Calculated properties

Calculations on the (110) face of Sr₃Bi₂O (Cmcm) (thickness t = 3.8 Å) with r²SCAN+D3(BJ) yield a surface energy of 0.70 J/m².
Calculations on the (10-10) face of CrPdP (P-62m) (thickness t = 5.5 Å) with HISS yield a magnetic moment of 1.15 μB per atom.
Calculations on a neutral Mg vacancy in MgScPd6 (P4/mmm) (32-atom cell, from the pure elements) with HSE06 (remark: doubtful: it includes the strain energy of another functional's geometry) yield a formation energy of 3.49 eV.
Calculations on In substituting for Pt in PtS (P42/mmc) (1 in 16) with optB86b-vdW yield a calculated gap between filled and empty levels of 0.000 eV.
Calculations on a neutral Mn vacancy defect (Vac_{Mn}) in Mn₆CN₂ (P-31m) (27 atoms/cell) with LDA yield a density of states within about 0.4 eV of the Fermi level of 1.021 states/eV per atom, a spin polarisation near the Fermi level of 14.82 %, a net spin moment of the cell of 29.84 μB and a largest spin moment on one atom of 2.011 μB.
With r2SCAN, we obtain for a neutral Mg vacancy defect (Vac_{Mg}) (4-fold site) in Mg₃CdSn₂O₈ (C2/m) (28 atoms/cell) (remark: doubtful) a net spin moment of the cell of 0.272 μB and a largest spin moment on one atom of 0.359 μB.
Calculations on the (100) face of GaAl₄N₅ (I-4) (thickness t = 3.5 Å) with PBEsol+D3(BJ) yield a calculated smallest direct gap of 0.859 eV.
With HSE06, we obtain for Pd substituting for vanadium (Pd_{V}) (site 3 of 3) in BaV₃O₈ (P2₁/m) (1 in every 12 substituted) a calculated gap between filled and empty levels of 1.441 eV, a net spin moment of the cell of 3 μB and a largest spin moment on one atom of 0.762 μB.
Calculations on the (001) face of PbTe₂ (Pa-3) (thickness t = 7.6 Å) with r2SCAN yield an ionization energy of 4.53 eV.
Calculations on Ge substituting for Si (Ge_{Si}) (next to 5 Si, 1 V and 4 W) in VWSi₄ (P4/mmm) (1 in every 16 substituted) with r2SCAN yield a density of states within about 0.4 eV of the Fermi level of 0.291 states/eV per atom.
Calculations on Ta₂Ru (Fmmm) with MACE-MPA-0 (machine-learned potential) yield a shear modulus (Hill average) of 78.47 GPa, a Young's modulus (Hill average) of 214.9 GPa, an elastic constant C11 of 372.9 GPa, an elastic constant C12 of 226.4 GPa, an elastic constant C13 of 226.1 GPa and an elastic constant C33 of 366.9 GPa.
Calculations on IrNi₅ (C2/m) with HSE06 yield a magnetic moment of 0.93 μB per atom.